{"compound": "tetragonal Pt3SiY", "space_group": "P4mm", "method": "DFT (r2SCAN)", "plasma frequency [eV]": 5.03, "rms Fermi velocity [×10⁵ m/s]": 6.13, "resistivity times mean free path [×10⁻¹⁶ Ω m²]": 13.2, "lowest plasma frequency [eV]": 4.57, "highest plasma frequency [eV]": 5.84, "resistivity times mean free path along best axis [×10⁻¹⁶ Ω m²]": 10.5}
{"compound": "tetragonal MoNb4Sb4", "space_group": "I4/m", "method": "DFT (r2SCAN)", "plasma frequency [eV]": 2.38, "rms Fermi velocity [×10⁵ m/s]": 3.27, "resistivity times mean free path [×10⁻¹⁶ Ω m²]": 31.0, "lowest plasma frequency [eV]": 1.64, "highest plasma frequency [eV]": 2.67, "resistivity times mean free path along best axis [×10⁻¹⁶ Ω m²]": 25.0}
{"compound": "orthorhombic MoO4Sr2", "space_group": "Immm", "method": "r2SCAN+U", "plasma frequency [eV]": 2.37, "rms Fermi velocity [×10⁵ m/s]": 5.67, "resistivity times mean free path [×10⁻¹⁶ Ω m²]": 49.7, "lowest plasma frequency [eV]": 0.16, "highest plasma frequency [eV]": 4.09, "resistivity times mean free path along best axis [×10⁻¹⁶ Ω m²]": 16.7}
{"compound": "orthorhombic GeLa4Rh3", "space_group": "Pmm2", "method": "DFT (r2SCAN)", "plasma frequency [eV]": 2.77, "rms Fermi velocity [×10⁵ m/s]": 3.66, "resistivity times mean free path [×10⁻¹⁶ Ω m²]": 24.7, "lowest plasma frequency [eV]": 2.28, "highest plasma frequency [eV]": 2.98, "resistivity times mean free path along best axis [×10⁻¹⁶ Ω m²]": 21.4}
{"compound": "tetragonal GaInSn", "space_group": "I4mm", "method": "DFT (r2SCAN)", "plasma frequency [eV]": 9.25, "rms Fermi velocity [×10⁵ m/s]": 13.5, "resistivity times mean free path [×10⁻¹⁶ Ω m²]": 8.18, "lowest plasma frequency [eV]": 7.27, "highest plasma frequency [eV]": 10.09, "resistivity times mean free path along best axis [×10⁻¹⁶ Ω m²]": 7.10}
{"compound": "hexagonal Ir3Ru3V2", "space_group": "P-6m2", "method": "DFT (r2SCAN)", "plasma frequency [eV]": 3.96, "rms Fermi velocity [×10⁵ m/s]": 2.93, "resistivity times mean free path [×10⁻¹⁶ Ω m²]": 10.6, "lowest plasma frequency [eV]": 3.66, "highest plasma frequency [eV]": 4.50, "resistivity times mean free path along best axis [×10⁻¹⁶ Ω m²]": 8.44}
{"compound": "monoclinic Au2CLa6", "space_group": "P21/c", "method": "DFT (r2SCAN)", "plasma frequency [eV]": 1.93, "rms Fermi velocity [×10⁵ m/s]": 2.31, "resistivity times mean free path [×10⁻¹⁶ Ω m²]": 32.2, "lowest plasma frequency [eV]": 1.76, "highest plasma frequency [eV]": 2.05, "resistivity times mean free path along best axis [×10⁻¹⁶ Ω m²]": 29.5}
{"compound": "monoclinic Ag2Ca2F7", "space_group": "C2/m", "method": "DFT (r2SCAN)", "plasma frequency [eV]": 0.39, "rms Fermi velocity [×10⁵ m/s]": 0.66, "resistivity times mean free path [×10⁻¹⁶ Ω m²]": 237, "lowest plasma frequency [eV]": 0.20, "highest plasma frequency [eV]": 0.46, "resistivity times mean free path along best axis [×10⁻¹⁶ Ω m²]": 170}